DFT results

Crystal, Symmetry, Method, K_0 [GPa]
Hf2TiO6, C2/m, SevenNet-l3i5 (machine-learned potential), 140